DFT results

Mo vacancy near the interface of a-HfO₂ on single-layer MoS₂, 3.0 Å into monolayer MoS₂ from interface 1, site bonded to 6 S | HSE06+D3(BJ) (remark: one site in one model; includes a wider rearrangement of the stack; the carrier is trapped on other atoms nearby; not converged with the cell's size; this method missed its lab check) | transition level above valence band of monolayer MoS2 (+1/0) 1.37 eV | transition level below conduction band of monolayer MoS2 (+1/0) 0.75 eV | transition level above valence band of amorphous HfO2 (+1/0) 2.19 eV | transition level below conduction band of amorphous HfO2 (+1/0) 3.37 eV | transition level above valence band of monolayer MoS2 (0/-2) 1.54 eV | transition level below conduction band of monolayer MoS2 (0/-2) 0.58 eV
interstitial hydrogen close to the interface of a-SiO₂ on 1L MoS₂, depth 0.4 Å in 1L-MoS₂ (from interface 1), 1 O neighbours at q = +1, 1 H neighbours at q = -1 | HSE06+D3(BJ) (remark: one site in one model; a metastable level; the defect moves or rebonds away from this site; its depth differs with its charge; this method missed its lab check) | transition level above valence band of monolayer MoS2 (0/-1) 1.50 eV | transition level below conduction band of monolayer MoS2 (0/-1) 0.62 eV | transition level above valence band of amorphous SiO2 (0/-1) 4.20 eV | transition level below conduction band of amorphous SiO2 (0/-1) 3.27 eV
O vacancy near the a-Al₂O₃/monolayer-MoS₂ interface, d = 2.6 Å from interface 2 into a-Al₂O₃, local coordination 3 × Al | TASK (remark: one site in one model; a nearby site is lower; a lower state of another sort isn't counted; not converged with the cell's size; a lower structure may be missing; the same calculation in HSE06 missed its lab check) | transition level above valence band of monolayer MoS2 (+2/+1) 1.71 eV